r2SCAN gives Ba₂Ni₂US₅ in C2/m a nearest neighbours (Ni–S) of 2.27 Å, a nearest neighbours (U–S) of 2.66 Å and a nearest neighbours (Ba–S) of 3.08 Å.

r2SCAN predicts that Ta₂PdPt₆ in C2/m has an interband ε2 (3 eV) of 24 and an interband ε2 (5 eV) of 9.9.

r2SCAN+U predicts that UNpO₄ in R3̄m has a mean Bader charge (U) of 2.64 e, a mean Bader charge (Np) of 2.56 e and a mean Bader charge (O) of -1.30 e.

r2SCAN predicts that La₂RhZn₂ in C2/m has an elastic constant (C44) of 25.4 GPa, an elastic constant (C55) of 20.3 GPa, an elastic constant (C66) of 11.1 GPa, an elastic constant (C15) of 4.5 GPa, an elastic constant (C25) of 2.1 GPa and an elastic constant (C35) of 9.1 GPa.